Computed values

[DFT-r2SCAN] rhombohedral Li₂AgIn₂ [R3m] (remark: doubtful: the cell and its end members may not have kept one structure): ΔE_mix vs. R-3m Li₃In₂ and R-3m Ag₃In₂ = -42.18 meV/atom
[PET-MAD-S 1.6 (machine-learned potential)] LiAg2In2 [R-3m] (remark: doubtful: the cell and its end members may not have kept one structure): ΔE_mix vs. R-3m Li₃In₂ and R-3m Ag₃In₂ = -36.86 meV/atom